{"formula": "orthorhombic NbWMo", "sg": "No. 42", "case": "(010) surface, film 4.5 angstroms in thickness", "xc": "PBE", "mean density of states in a window of roughly ±0.2 eV centred on EF [states/eV per atom]": 1.037}
{"formula": "rhombohedral Bi", "case": "(10-11) surface, film 11.3 angstroms in thickness", "xc": "PBE", "remark": "doubtful", "mean density of states in a window of roughly ±0.2 eV centred on EF [states/eV per atom]": 0.196}
{"formula": "monoclinic NbW3S8", "sg": "No. 8", "case": "ultrathin sheet, 1 monolayer", "xc": "rev-vdW-DF2", "mean density of states in a window of roughly ±0.2 eV centred on EF [states/eV per atom]": 0.354}
{"formula": "rhombohedral ordered Sn0.5Ge0.5Sb", "sg": "No. 160", "case": "(11-20) surface, film 4.8 angstroms in thickness", "xc": "PBEsol", "mean density of states in a window of roughly ±0.2 eV centred on EF [states/eV per atom]": 0.360}
{"formula": "hexagonal LaCu2", "sg": "No. 191", "case": "(11-20) surface, film 10.7 angstroms in thickness", "xc": "PBEsol", "mean density of states in a window of roughly ±0.2 eV centred on EF [states/eV per atom]": 0.828}
{"formula": "orthorhombic CaZn2Si2", "sg": "No. 44", "case": "(100) surface, film 8.2 angstroms in thickness", "xc": "PBE+D3(BJ)", "mean density of states in a window of roughly ±0.2 eV centred on EF [states/eV per atom]": 0.352}
{"formula": "SnPbSi3CGe4", "sg": "Cm", "case": "(010) surface, 7.8 Å film", "xc": "PW91", "mean density of states in a window of roughly ±0.2 eV centred on EF [states/eV per atom]": 0.296}
{"formula": "hexagonal TiSSe", "sg": "No. 186", "xc": "LDA", "mean density of states in a window of roughly ±0.2 eV centred on EF [states/eV per atom]": 0.283}
{"formula": "Pt", "xc": "PBE", "mean density of states in a window of roughly ±0.2 eV centred on EF [states/eV per atom]": 1.882, "mean Fermi speed [10⁵ m/s]": 4.090}
{"formula": "tetragonal ordered Hf0.5Ti0.5N", "sg": "No. 123", "case": "(110) surface, film 6.6 angstroms in thickness", "xc": "PBEsol", "mean density of states in a window of roughly ±0.2 eV centred on EF [states/eV per atom]": 0.413}
{"formula": "β-MoB", "sg": "No. 63", "case": "(001) surface, film 4.6 angstroms in thickness", "xc": "r2SCAN", "mean density of states in a window of roughly ±0.2 eV centred on EF [states/eV per atom]": 0.725}
{"formula": "tetragonal Fe2CoNi", "sg": "No. 123", "xc": "PBE", "mean density of states in a window of roughly ±0.2 eV centred on EF [states/eV per atom]": 1.219, "spin polarisation of the electronic states near the Fermi level [%]": -75.48, "largest atomic spin magnetic moment [μ_B]": 2.758}
{"formula": "MnP-type NiSi", "sg": "No. 62", "case": "(001) surface, film 13.8 angstroms in thickness", "xc": "PBE", "mean density of states in a window of roughly ±0.2 eV centred on EF [states/eV per atom]": 0.394}
{"formula": "orthorhombic WRuO4", "sg": "No. 65", "case": "(100) surface, film 6.8 angstroms in thickness", "xc": "r2SCAN", "remark": "doubtful", "mean density of states in a window of roughly ±0.2 eV centred on EF [states/eV per atom]": 0.745}
{"formula": "rhombohedral PtNiS2", "sg": "No. 160", "case": "ultrathin sheet, 1 monolayer", "xc": "rev-vdW-DF2", "mean density of states in a window of roughly ±0.2 eV centred on EF [states/eV per atom]": 0.609}
{"formula": "orthorhombic AlRhCo2", "sg": "No. 47", "xc": "LDA", "mean density of states in a window of roughly ±0.2 eV centred on EF [states/eV per atom]": 1.454, "mean Fermi speed [10⁵ m/s]": 2.059, "largest atomic spin magnetic moment [μ_B]": 0.001}